Calculated properties

1. P2TeO6F2 (P-3), holes: r2SCAN with spin–orbit coupling 300 K Seebeck coefficient when doped to 1e+18 carriers per cubic centimeter 652 uV/K, 300 K Seebeck coefficient when doped to 1e+19 carriers per cubic centimeter 454 uV/K, 300 K Seebeck coefficient when doped to 1e+20 carriers per cubic centimeter 260 uV/K, 300 K Seebeck coefficient when doped to 1e+21 carriers per cubic centimeter 96 uV/K
2. tetragonal SrGd2Al2O7 (I4/mmm, no. 139): r2SCAN and HSE06 static dielectric constant ε0 21.4
3. orthorhombic ZnScRhO4 (Imma, no. 74), 600 K: r2SCAN meta-GGA lattice thermal conductivity along the a axis 12 W m-1 K-1, κ_lat (b axis) 11 W m-1 K-1, lattice thermal conductivity along [001] 9.4 W m-1 K-1
4. RbNdO2 (R-3m), electrons: HSE06 hybrid DFT 900 K Seebeck coefficient when doped to 1e+18 carriers per cubic centimeter -675 uV/K, 900 K Seebeck coefficient when doped to 1e+19 carriers per cubic centimeter -477 uV/K, 900 K Seebeck coefficient when doped to 1e+20 carriers per cubic centimeter -282 uV/K, 900 K Seebeck coefficient when doped to 1e+21 carriers per cubic centimeter -116 uV/K
5. tetragonal PbMn(SO4)2 (P4_32_12, no. 96): r2SCAN+U and HSE06 (remark: signs depend on the cell's orientation) e14 0.07 C/m2
6. tetragonal LaAl4 (I4/mmm, no. 139): r2SCAN meta-GGA volume 21.2 Å³ per atom
7. rhombohedral ZrAl8C7 (R-3m, no. 166): r2SCAN with spin–orbit coupling (remark: The undoped crystal's own electrons and holes change the coefficient by 10 μV/K or more up to 10²⁰ per cm³ at 300 K, up to 10²¹ at 600 K and up to 10²¹ at 900 K, and the second set's often at heavier doping and lower temperature too. Those values, of which some even have their sign reversed, hang on the overlap, and on giving electrons and holes the same relaxation time. r2SCAN can close a real gap. HSE06 gives these bands a gap of 0.30 eV) S_undoped(300 K) -71 uV/K, S_undoped(600 K) -67 uV/K, S_undoped(900 K) -60 uV/K
8. rhombohedral Ca4GeSi (R-3m, no. 166): r2SCAN meta-GGA square root of the per-axis mean-square displacement (MSD) of Ca at 298 K 0.109 Å, square root of the per-axis mean-square displacement (MSD) of Ge at 298 K 0.095 Å, square root of the per-axis mean-square displacement (MSD) of Si at 298 K 0.095 Å
9. rhombohedral YWN3 (R3c, no. 161): r2SCAN meta-GGA (remark: signs depend on the cell's orientation) electronic EO coefficient r33^el 4.14 pm/V, electronic EO coefficient r51^el 0.96 pm/V, electronic EO coefficient r13^el 0.73 pm/V, electronic EO coefficient r22^el 0.07 pm/V
10. Ag2CuP2O7 (C2/c): r2SCAN meta-GGA mean on-site interatomic force constant (IFC) for Ag 66 N/m, mean on-site interatomic force constant (IFC) for Cu 229 N/m, mean on-site interatomic force constant (IFC) for P 964 N/m, mean on-site interatomic force constant (IFC) for O 345 N/m
11. cubic Ca4As2Te (Fd-3m, no. 227), 300 K: r2SCAN+rVV10 median free path of the heat carriers 26 nm, median vg of heat-carrying phonons 1.9 km s⁻¹, τ_median of heat-conducting phonons 13 ps
12. BaCuSeF (P4/nmm), electrons: r2SCAN with spin–orbit coupling peak relaxation-time-normalized power factor at 300 K 3.5 ×10¹⁰ W/(m K² s), peak relaxation-time-normalized power factor at 600 K 10 ×10¹⁰ W/(m K² s), peak relaxation-time-normalized power factor at 900 K 23 ×10¹⁰ W/(m K² s)